DFT results

crystal  symmetry  theory  result
WO(PO$_4$)  C2/c, monoclinic  r2SCAN+U  mean Bader basin volume V$_{Bader}$ of W 9.7 Å^3; mean Bader basin volume V$_{Bader}$ of P 2.7 Å^3; mean Bader basin volume V$_{Bader}$ of O 14.7 Å^3
Mn$_2$O$_3$(OH)  Pmc2$_1$, orthorhombic  r2SCAN+U  mean Bader basin volume V$_{Bader}$ of Mn 7.5 Å^3; mean Bader basin volume V$_{Bader}$ of O 12.2 Å^3; mean Bader basin volume V$_{Bader}$ of H 1.4 Å^3
Li$_2$Mg$_2$(SO$_4$)$_3$  Pbcn, orthorhombic  r²SCAN  mean Bader basin volume V$_{Bader}$ of Li 3.2 Å^3; mean Bader basin volume V$_{Bader}$ of Mg 4.7 Å^3; mean Bader basin volume V$_{Bader}$ of S 3.4 Å^3; mean Bader basin volume V$_{Bader}$ of O 16.4 Å^3
Cu$_2$ZnSnS$_4$  I$\bar{4}$, tetragonal  r²SCAN  mean Bader basin volume V$_{Bader}$ of Cu 13.9 Å^3; mean Bader basin volume V$_{Bader}$ of Zn 13.1 Å^3; mean Bader basin volume V$_{Bader}$ of Sn 18.6 Å^3; mean Bader basin volume V$_{Bader}$ of S 24.8 Å^3
Y$_5$Sn$_3$  I4/mcm, tetragonal  r²SCAN  mean Bader basin volume V$_{Bader}$ of Y 20.0 Å^3; mean Bader basin volume V$_{Bader}$ of Sn 42.1 Å^3
Ca2Ag2US6  C2/m  r2SCAN+rVV10  mean Bader basin volume V$_{Bader}$ of Ag 19.9 Å^3; mean Bader basin volume V$_{Bader}$ of Ca 13.3 Å^3; mean Bader basin volume V$_{Bader}$ of U 17.2 Å^3; mean Bader basin volume V$_{Bader}$ of S 29.3 Å^3
Mg5WIr6  Immm  r²SCAN  mean Bader basin volume V$_{Bader}$ of Mg 4.8 Å^3; mean Bader basin volume V$_{Bader}$ of W 12.8 Å^3; mean Bader basin volume V$_{Bader}$ of Ir 23.5 Å^3
HgMnF$_2$  R$\bar{3}$m, rhombohedral  r2SCAN+U+rVV10  mean Bader basin volume V$_{Bader}$ of Hg 35.0 Å^3; mean Bader basin volume V$_{Bader}$ of Mn 10.8 Å^3; mean Bader basin volume V$_{Bader}$ of F 15.5 Å^3